When Ru(acac)3 adsorbed on Ru(10-15) precovered with 5.9 Al per nm² (1.69 nm² cell, acac: acetylacetonate) is calculated with RPBE//rev-vdW-DF2 (remark: the same calculation in rev-vdW-DF2 missed its lab check on clean surfaces; the clean surface was searched harder than the layer; it binds differently on the clean surface), the adsorption energy penalty vs. the clean surface (positive = weaker binding) is 1.76 eV.

When Mo((CH3)3CN)2Cl2 adsorbed on Mo(110) precovered with 5.7 CH3 per nm² (1.75 nm² cell) is calculated with RPBE//rev-vdW-DF2 (remark: the same calculation in rev-vdW-DF2 missed its lab check on clean surfaces; a ligand has nearly left the adsorbed molecule; an adsorbed state may be short-lived; it may split as it lands), the adsorption energy penalty vs. the clean surface (positive = weaker binding) is 3.76 eV.

When HCO coadsorbed with acac on Rh(211) (acac preadsorbed at 1.7 nm⁻²) (1.78 nm² cell, acac: acetylacetonate) is calculated with optB88-vdW//rev-vdW-DF2 (remark: the same calculation in rev-vdW-DF2 missed its lab check on clean surfaces; the clean surface's cell may differ in width), the adsorption energy penalty vs. the clean surface (positive = weaker binding) is -0.14 eV.